## Ti3PbH [No. 221]
GGA-PBEsol results
density: 8.09 g/cm³
states at Fermi level: 1.28 per eV per atom

## Zr5Sb3 [No. 193]
r²SCAN results
density: 7.55 g/cm³
energy above competing phases: 21 meV/atom
cohesive energy: 5.28 eV/atom
states at Fermi level: 0.69 per eV per atom

## SrOs2O7 [No. 139]
r²SCAN results
density: 7.92 g/cm³
energy above competing phases: 155 meV/atom
cohesive energy: 5.22 eV/atom
states at Fermi level: 0.34 per eV per atom

## dysprosium monosulfide (DyS) [No. 225]
GGA-PBE results
density: 7.68 g/cm³
energy above competing phases: -202 meV/atom
states at Fermi level: 0.44 per eV per atom

## ordered K0.5Na0.5AlS2 [No. 4]
r²SCAN+rVV10 results
density: 2.20 g/cm³
energy above competing phases: 39 meV/atom
cohesive energy: 4.17 eV/atom

## CuScS2 [No. 62]
r²SCAN results
density: 3.94 g/cm³
energy above competing phases: 12 meV/atom
cohesive energy: 4.94 eV/atom

## LTON (LaTiO2N) [No. 140]
r²SCAN+rVV10 results
density: 6.39 g/cm³
energy above competing phases: 23 meV/atom
cohesive energy: 6.97 eV/atom

## lutetium hydride oxide (LuHO) [No. 131]
r²SCAN+rVV10 results
density: 9.41 g/cm³
energy above competing phases: 15 meV/atom
cohesive energy: 5.76 eV/atom

## Li5MnN2 [P6/mmm]
r²SCAN results
density: 2.20 g/cm³
cohesive energy: 3.06 eV/atom
states at Fermi level: 0.07 per eV per atom

## LaInBr4 [No. 141]
optB86b-vdW results
density: 4.76 g/cm³
energy above competing phases: 75 meV/atom

## Ba3GaS4Cl [No. 62]
r²SCAN+rVV10 results
density: 4.34 g/cm³
energy above competing phases: -32 meV/atom
cohesive energy: 4.79 eV/atom

## Pb2TiTcO6 [Fm-3m]
r²SCAN+rVV10 results
density: 8.84 g/cm³
energy above competing phases: 8 meV/atom
cohesive energy: 5.56 eV/atom

## GdPt4In [No. 216]
r²SCAN results
density: 15.89 g/cm³
energy above competing phases: 9 meV/atom
cohesive energy: 5.72 eV/atom
states at Fermi level: 0.55 per eV per atom

## Mg2AlB2 [R-3m]
r²SCAN results
density: 2.41 g/cm³
cohesive energy: 3.96 eV/atom
states at Fermi level: 0.25 per eV per atom

## CuCr2VO6 [No. 146]
r²SCAN results
density: 5.38 g/cm³
cohesive energy: 5.39 eV/atom

## CrRuO4 [No. 65]
r²SCAN results
density: 5.98 g/cm³
energy above competing phases: 7 meV/atom
cohesive energy: 5.21 eV/atom
states at Fermi level: 0.33 per eV per atom

## Eu2HF3 [No. 11]
r²SCAN results
density: 6.81 g/cm³
energy above competing phases: 15 meV/atom
cohesive energy: 4.78 eV/atom

## PtTe [R-3m]
r²SCAN+rVV10 results
density: 11.69 g/cm³
cohesive energy: 4.68 eV/atom
states at Fermi level: 0.44 per eV per atom

## yttrium orthoarsenate (YAsO4) [No. 125]
r²SCAN results
density: 5.43 g/cm³
expt.: YAsO4 (chernovite, I41/amd): density = 4.866 g/cm³ (single crystal, calculated from X-ray cell)

## caesium hexafluorocobaltate(IV) (Cs2CoF6) [No. 139]
r²SCAN results
density: 4.13 g/cm³
cohesive energy: 3.84 eV/atom

## NaBeAs [No. 187]
r²SCAN+rVV10 results
density: 3.15 g/cm³
cohesive energy: 3.19 eV/atom
expt.: NaBeAs (Ni2In type, P63/mmc): density = 3.16 g/cm³ (directly measured density)

## RbCuFeS2 [No. 119]
r²SCAN+rVV10 results
density: 4.39 g/cm³
energy above competing phases: 47 meV/atom
cohesive energy: 4.00 eV/atom

## SbBrCl2 [No. 62]
r²SCAN+rVV10 results
density: 3.79 g/cm³
energy above competing phases: 2 meV/atom
cohesive energy: 2.68 eV/atom

## LiGeSiN3 [No. 9]
r²SCAN results
density: 4.00 g/cm³
energy above competing phases: 4 meV/atom
cohesive energy: 4.97 eV/atom

## C14 VBe2, NSP calculation
r²SCAN results
density: 3.97 g/cm³
cohesive energy: 4.33 eV/atom
states at Fermi level: 0.479 per eV per atom
expt.: VBe2 (P63/mmc): density = 3.8 g/cm³

## Rb2CuMnCl6 [C2/m]
r²SCAN+U+rVV10 results
density: 3.28 g/cm³
energy above competing phases: 14 meV/atom

## chalcopyrite Ga0.5Al0.5As
r²SCAN results
density: 4.48 g/cm³
energy above competing phases: 4 meV/atom
cohesive energy: 3.58 eV/atom

## Hf2SiO6 [No. 15]
GGA-PBE results
density: 7.37 g/cm³
energy above competing phases: 38 meV/atom
cohesive energy: 7.22 eV/atom

## Sr5Co2Fe2O11 [No. 71]
r²SCAN+U results
density: 5.26 g/cm³

## rhombohedral lanthanum iron oxide
r²SCAN results
density: 6.67 g/cm³
energy above competing phases: 6 meV/atom
cohesive energy: 6.21 eV/atom
expt.: LaFeO3 (orthorhombic perovskite, Pbnm setting, Pnma): density = 6.656 g/cm³ (X-ray density)

## Fe3Ir2 [No. 166]
r²SCAN results
density: 13.94 g/cm³
cohesive energy: 5.74 eV/atom
states at Fermi level: 0.645 per eV per atom

## NaCo3S5 [Cmcm]
r²SCAN results
density: 4.37 g/cm³
energy above competing phases: 180 meV/atom
cohesive energy: 3.82 eV/atom
states at Fermi level: 0.24 per eV per atom